Calculated properties

We ran r2SCAN on a (110)-oriented AgZn₂Ga surface [P4/mmm] (7.2 Å thick) and found that its calculated Eg is 0.00 eV. We ran HSE06 on a (112̄0)-oriented film of Cs₃K₂AuAs₂ (around 9 Å in thickness, indices relative to the ordered structure's axes, outermost Au exchanged for Cu) and found that its calculated Eg is 0.54 eV. We ran HSE06 on a (112̄0)-oriented film of PtPdNi₂ (~8 Å thick, outermost Pd replaced by Co) and found that its calculated Eg is 0.00 eV. We ran HISS on the (010) surface of Ag2CdGeSe3Te [Cm] (8.4 Å film) and found that its calculated Eg is 2.18 eV.